| Compound | Space group | Functional | E_form [eV atom⁻¹] |
|---|---|---|---|
| La₄Ni₃IrAl₄ | Pm | r2SCAN+rVV10 | -0.59 |